Simulation summary

V_As close to the interface of Al2O3 and As-terminated In0.5Ga0.5As(001), 6.8 Å into the In0.5Ga0.5As from interface 1, the upper As-terminated (001) face of In0.5Ga0.5As against Al2O3, at a site bonded to 2 Ga + 2 In; HSE06 (remark: one site in one model; a metastable level; this method missed its lab check); +3/+2 trap level above the In0.5Ga0.5As valence band edge 0.07 eV; trap level (+3/+2) below EC of In0.5Ga0.5As 0.45 eV; +3/+2 trap level above the valence band edge of amorphous Al2O3 4.13 eV; E_CBM(a-Al2O3) − ε(+3/+2) 1.31 eV